First-principles data

* orthorhombic Hg4MgSe4Te2Zn (C222): optB88-vdW+U (remark: doubtful: it includes the strain energy of another functional's geometry) energy of mixing from Hg2ZnSe2Te and Hg2MgSe2Te in the I-4m2 structure -0.985 meV/atom